Computed values

r2SCAN+rVV10 and r2SCAN gives CuMgInTe3 [Cm] a square of the largest thickness-shear coupling factor k of 0.2 %, a maximum e_31,f of 0.09 C/m2 and a maximum energy harvesting figure of merit of 0.1 GPa.

r2SCAN predicts that BiCaO3 [No. 146] has a square of the largest thickness-shear coupling factor k of 3.4 %, a maximum e_31,f of 1.08 C/m2 and a maximum energy harvesting figure of merit of 5.1 GPa.

r2SCAN gives huntite (CaMg3C4O12) a square of the largest thickness-shear coupling factor k of 5.1 %, a maximum e_31,f of 0.67 C/m2 and a maximum energy harvesting figure of merit of 6.4 GPa.

r2SCAN gives La4Ba3O9 [No. 146] a square of the largest thickness-shear coupling factor k of 1.5 %, a maximum e_31,f of 0.42 C/m2 and a maximum energy harvesting figure of merit of 0.6 GPa.

r2SCAN gives gallium orthovanadate [No. 30] a square of the largest thickness-shear coupling factor k of 72.9 %, a maximum e_31,f of 7.37 C/m2 and a maximum energy harvesting figure of merit of 114 GPa.

r2SCAN gives half-Heusler IrZrSb a square of the largest thickness-shear coupling factor k of 0.4 %, a maximum e_31,f of 0.29 C/m2 and a maximum energy harvesting figure of merit of 0.45 GPa.

r2SCAN+rVV10 and r2SCAN predicts that GaSiPS [No. 156] has a square of the largest thickness-shear coupling factor k of 0.2 %, a maximum e_31,f of 0.04 C/m2 and a maximum energy harvesting figure of merit of 0.02 GPa.

r2SCAN+rVV10 and r2SCAN predicts that BeCdTe2 [No. 8] has a square of the largest thickness-shear coupling factor k of 0.1 %, a maximum e_31,f of 0.08 C/m2 and a maximum energy harvesting figure of merit of 0.07 GPa.

r2SCAN gives Al3Na4Si3O12I [No. 218] a square of the largest thickness-shear coupling factor k of 4.7 %, a maximum e_31,f of 0.29 C/m2 and a maximum energy harvesting figure of merit of 1.8 GPa.

r2SCAN gives BeZn3O4 [No. 121] a square of the largest thickness-shear coupling factor k of 7.7 %, a maximum e_31,f of 0.75 C/m2 and a maximum energy harvesting figure of merit of 7.4 GPa.

r2SCAN+U and HSE06 predicts that VSc2MgO6 [No. 1] has a square of the largest thickness-shear coupling factor k of 3.4 %, a maximum e_31,f of 0.82 C/m2 and a maximum energy harvesting figure of merit of 3.6 GPa.

r2SCAN+rVV10 and r2SCAN gives Sr3As4 [No. 43] a square of the largest thickness-shear coupling factor k of 1.0 %, a maximum e_31,f of 0.15 C/m2 and a maximum energy harvesting figure of merit of 0.2 GPa.

r2SCAN+U+rVV10 and HSE06 gives CoW2Cl10 [Cc] a square of the largest thickness-shear coupling factor k of 0.0 %, a maximum e_31,f of 0.01 C/m2 and a maximum energy harvesting figure of merit of 0 GPa.

r2SCAN gives AlInMgO4 [No. 91] a square of the largest thickness-shear coupling factor k of 0.0 %, a maximum e_31,f of 0.01 C/m2 and a maximum energy harvesting figure of merit of 0 GPa.

r2SCAN+U and HSE06 predicts that VCr2AlO6 [No. 146] has a square of the largest thickness-shear coupling factor k of 0.5 %, a maximum e_31,f of 0.48 C/m2 and a maximum energy harvesting figure of merit of 2.1 GPa.

r2SCAN predicts that half-Heusler NiHoSb has a square of the largest thickness-shear coupling factor k of 1.2 %, a maximum e_31,f of 0.41 C/m2 and a maximum energy harvesting figure of merit of 0.95 GPa.

r2SCAN gives KH2PO3S [No. 8] a square of the largest thickness-shear coupling factor k of 10.2 %, a maximum e_31,f of 0.30 C/m2 and a maximum energy harvesting figure of merit of 1.5 GPa.

r2SCAN predicts that Ga5CuS8 [No. 111] has a square of the largest thickness-shear coupling factor k of 0.4 %, a maximum e_31,f of 0.12 C/m2 and a maximum energy harvesting figure of merit of 0.17 GPa.

r2SCAN and PBEsol+U gives RuBiO4 [No. 7] a square of the largest thickness-shear coupling factor k of 24.8 %, a maximum e_31,f of 2.83 C/m2 and a maximum energy harvesting figure of merit of 17.0 GPa.

r2SCAN+rVV10 and r2SCAN gives VTaCu6Te8 [No. 115] a square of the largest thickness-shear coupling factor k of 0.6 %, a maximum e_31,f of 0.12 C/m2 and a maximum energy harvesting figure of merit of 0.16 GPa.

r2SCAN predicts that NbY3O7 [No. 20] has a square of the largest thickness-shear coupling factor k of 0.6 %, a maximum e_31,f of 0.62 C/m2 and a maximum energy harvesting figure of merit of 1.3 GPa.

r2SCAN gives AlBeNa3Si2O8 [No. 18] a square of the largest thickness-shear coupling factor k of 0.1 %, a maximum e_31,f of 0.07 C/m2 and a maximum energy harvesting figure of merit of 0.1 GPa.

r2SCAN predicts that YHSe [No. 187] has a square of the largest thickness-shear coupling factor k of 1.2 %, a maximum e_31,f of 0.38 C/m2 and a maximum energy harvesting figure of merit of 1.3 GPa.

r2SCAN+rVV10 and r2SCAN gives TiS2 [P63mc] a square of the largest thickness-shear coupling factor k of 0.1 %, a maximum e_31,f of 0.06 C/m2 and a maximum energy harvesting figure of merit of 0.01 GPa.